DFT results

Li₆Pd in R3̄m was studied in r2SCAN, where its formation energy equals -0.2 eV per atom.
Within MACE-MPA-0 (machine-learned potential), SnZn₃SeTe₃ in R3m is found to have a formation energy of -0.3 eV per atom.
Ir₆FeTi in P6̄m2 was studied in rev-vdW-DF2 (remark: not the ground state; doubtful: it includes the strain energy of another functional's geometry), where its formation energy equals -0.4 eV per atom.
Mg₂CuCdO₄ in Pmm2 was studied in rev-vdW-DF2, where its formation energy equals -1.6 eV per atom.
Within PBEsol, HfSi6C3Ge4 in Cm is found to have a formation energy of 0.0 eV per atom.
Within MS0, Ru₆AgCo in P2/m (remark: doubtful: it includes the strain energy of another functional's geometry) is found to have a formation energy of 0.2 eV per atom.
Pr2O2Te in P-3m1 was studied in PBEsol, where its formation energy equals -2.9 eV per atom.
Within OFR2, VWTa₂S₈ in P3m1 (remark: doubtful: it includes the strain energy of another functional's geometry) is found to have a formation energy of -1.1 eV per atom.
Co₇GeSi₆ in P4/mmm was studied in MACE-MPA-0 (machine-learned potential), where its formation energy equals -0.4 eV per atom.
Within r2SCAN, Hg₂Cd₅S₇ in R3m is found to have a formation energy of -0.6 eV per atom.
AuPt₂Sr₆ in P3̄1m was studied in HSE06 (remark: doubtful: it includes the strain energy of another functional's geometry), where its formation energy equals -0.6 eV per atom.
Al₂TiBa₃O₉ in P3̄m1 was studied in TPSS (remark: doubtful: it includes the strain energy of another functional's geometry), where its formation energy equals -2.8 eV per atom.